Simulation summary

## Cu [Fm-3m], pair of substitutional zinc (replacing copper) and interstitial nitrogen atoms, 108-site supercell, pair separation 4.02 Å, 1 common host neighbor, N coordinated by 6 Cu
r2SCAN results
remark: not checked against measurements
E_b (positive if bound): 0.006 eV

## one iridium atom on free-standing monolayer 1H-TaS2 with one tantalum vacancy
rev-vdW-DF2 results
remark: the same calculation in r2SCAN+rVV10 missed its lab check
binding energy at the global-minimum site with respect to the free atom, positive if bound: 11.71 eV
penetration transition-state energy vs. free atom: -7.27 eV
relative energy of the deepest site (zero: Ir atom in its bulk): -4.00 eV
saddle-point energy for Ir permeation through the sheet, relative to bulk Ir: 0.44 eV
most favorable site energy, adatom on the perfect sheet as reference: -6.03 eV
transition-state energy for passing through the sheet, relative to an adatom on the pristine sheet: -1.58 eV

## Al [Fm-3m], Cu_Al–S_Al pair (with S off-center), 108-site supercell, pair separation 4.34 Å, lattice-site separation 3.99 Å, no common host neighbors, S coordinated by 3 Al
PBEsol on rescaled r2SCAN geometries results
remark: the same calculation in r2SCAN missed its lab check on indium's pairs in Cu and Ag; takes r2SCAN's k-mesh correction, which is too large for this functional; may include binding to the vacancy beside S; may not be converged with the k-mesh
E_b (positive if bound): 0.031 eV

## single Ag atom on freestanding monolayer 1H-WSe2 with one W and its six coordinating Se atoms removed
rev-vdW-DF2 on r2SCAN+rVV10 geometries results
remark: the same calculation in r2SCAN+rVV10 missed its lab check; the empty opening is metastable
binding energy at the global-minimum site with respect to the free atom, positive if bound: 3.94 eV
most favorable site energy, adatom on the perfect sheet as reference: -3.36 eV

## Ca adatom on free-standing O-doped 1H-MoS2 monolayer (one upper-face S replaced by O)
r2SCAN+rVV10 results
remark: this method missed its lab check; may not be converged
binding energy at the global-minimum site with respect to the free atom, positive if bound: 2.66 eV
penetration transition-state energy vs. free atom: 3.81 eV
relative energy of the deepest site (zero: Ca atom in its bulk): -0.43 eV
saddle-point energy for Ca permeation through the sheet, relative to bulk Ca: 6.05 eV
most favorable site energy, adatom on the perfect sheet as reference: -0.90 eV
transition-state energy for passing through the sheet, relative to an adatom on the pristine sheet: 5.58 eV

## isolated selenium atom on freestanding graphene with a one-ring, six-atom nanopore whose 6 rim carbons are replaced by nitrogen
r2SCAN+rVV10 results
remark: barely checked against measurements
adsorption energy E_ads at the most favourable site (referenced to the free atom, positive means bound): 1.75 eV

## one potassium atom on an unsupported 1H-phase MoTe2 monolayer with one tellurium vacancy on the upper side
HSE06+rVV10 on r2SCAN+rVV10 geometries results
remark: the same calculation in r2SCAN+rVV10 missed its lab check
binding energy at the global-minimum site with respect to the free atom, positive if bound: 2.85 eV
penetration transition-state energy vs. free atom: 2.42 eV
most favorable site energy, adatom on the perfect sheet as reference: -1.29 eV
transition-state energy for passing through the sheet, relative to an adatom on the pristine sheet: 3.98 eV

## one Fe atom on free-standing monolayer 1H-WS2 with one S vacancy in the upper face
r2SCAN+rVV10 results
remark: this method missed its lab check
binding energy at the global-minimum site with respect to the free atom, positive if bound: 3.63 eV
penetration transition-state energy vs. free atom: 0.56 eV
relative energy of the deepest site (zero: Fe atom in its bulk): 1.26 eV
saddle-point energy for Fe permeation through the sheet, relative to bulk Fe: 5.44 eV
most favorable site energy, adatom on the perfect sheet as reference: -1.97 eV
transition-state energy for passing through the sheet, relative to an adatom on the pristine sheet: 2.21 eV

## one Pb atom on unsupported perfect graphene
r2SCAN+rVV10 results
remark: this method missed its lab check
binding energy at the global-minimum site with respect to the free atom, positive if bound: 0.47 eV
penetration transition-state energy vs. free atom: 12.58 eV
relative energy of the deepest site (zero: Pb atom in its bulk): 2.63 eV
saddle-point energy for Pb permeation through the sheet, relative to bulk Pb: 15.68 eV

## one cesium atom on free-standing monolayer 1H-MoS2 with one molybdenum vacancy
r2SCAN+rVV10 results
remark: this method missed its lab check
binding energy at the global-minimum site with respect to the free atom, positive if bound: 3.78 eV
penetration transition-state energy vs. free atom: 1.96 eV
relative energy of the deepest site (zero: Cs atom in its bulk): -3.00 eV
saddle-point energy for Cs permeation through the sheet, relative to bulk Cs: 2.74 eV
most favorable site energy, adatom on the perfect sheet as reference: -1.60 eV
transition-state energy for passing through the sheet, relative to an adatom on the pristine sheet: 4.14 eV

## Ti adatom on free-standing O-doped 1H-WS2 monolayer (one upper-face S replaced by O)
r2SCAN+rVV10 results
remark: this method missed its lab check
binding energy at the global-minimum site with respect to the free atom, positive if bound: 2.73 eV
penetration transition-state energy vs. free atom: 0.58 eV
relative energy of the deepest site (zero: Ti atom in its bulk): 2.14 eV
saddle-point energy for Ti permeation through the sheet, relative to bulk Ti: 5.46 eV
most favorable site energy, adatom on the perfect sheet as reference: -0.86 eV
transition-state energy for passing through the sheet, relative to an adatom on the pristine sheet: 2.46 eV

## one Ru atom on a perfect InSe monolayer without a substrate
rev-vdW-DF2 on r2SCAN+rVV10 geometries results
remark: the same calculation in r2SCAN+rVV10 missed its lab check
binding energy at the global-minimum site with respect to the free atom, positive if bound: 5.00 eV